Formula & Space group & System & Theory & Remark & Result \\
\hline
TaNb2Ru8Co & Cm & -1.5% biaxial strain in the (001) plane, other dimensions held & DFT (r2SCAN) & - & density of states within about 0.4 eV of the Fermi level 1.042 states/eV per atom; energy relative to the unstrained cell 15.02 meV/atom; mean in-plane stress, positive in tension -11.35 GPa \\
YPd$_{2}$Bi & Pm$\bar{3}$m & - & DFT (PBEsol) & doubtful & density of states within about 0.4 eV of the Fermi level 0.364 states/eV per atom \\
MgRh$_{4}$Al$_{3}$ & P4/mmm & - & MGGAC & - & density of states within about 0.4 eV of the Fermi level 0.183 states/eV per atom \\
Zr8Pt4Zn3Hg & Immm & +3% biaxial strain in the (001) plane, other dimensions held & DFT (PBEsol) & - & density of states within about 0.4 eV of the Fermi level 0.983 states/eV per atom; energy relative to the unstrained cell 28.50 meV/atom; mean in-plane stress, positive in tension 7.862 GPa \\
Pt$_{2}$PdMn$_{3}$ & P3m1 & AFM, alternating (11$\bar{2}$0) planes & v2-sregTM & - & density of states within about 0.4 eV of the Fermi level 0.773 states/eV per atom; largest spin moment on one atom 3.605 μB \\
NiTi & P31m & -1% uniaxial deformation along [0001] & DFT (PBEsol) & - & density of states within about 0.4 eV of the Fermi level 1.182 states/eV per atom; largest spin moment on one atom 0.000 μB; energy relative to the unstrained cell 0.453 meV/atom; uniaxial stress, positive in tension -0.886 GPa \\
Mg$_{2}$In$_{4}$AlZnSn$_{4}$ & I222 & (010) plane strained biaxially by -1% & DFT (LDA) & - & density of states within about 0.4 eV of the Fermi level 0.374 states/eV per atom \\
Mg2Al & Pnma & - & revTPSS & - & density of states within about 0.4 eV of the Fermi level 0.391 states/eV per atom; energy relative to the C2/c structure 12.65 meV/atom \\